Crystal & System & Functional & Remark & Ground-state q$_{Bader}$(Ru) [e] & Bader charge on Ru in the core-hole state, including the charge of the hole [e] \\
\hline
O(2×2)/Ru(0001) surface with hcp-site O at 1/4 ML coverage & surface Ru atom (bonded to 9 Ru, and to Cl of the adsorbate; 1.2 Å below the adsorbate-free surface's top heavy atom) beside intact adsorbed HCl, at a coverage of 0.99/nm² & r²SCAN on r²SCAN+rVV10 geometries & at best metastable, as a reacted form is lower & 0.07 & -0.22 \\